First-principles data

Q: What does SCAN give for Li2NbOsSe6 (space group R3) (remark: doubtful: it includes the strain energy of another functional's geometry)?
A: The ΔHf is -0.53 eV atom⁻¹.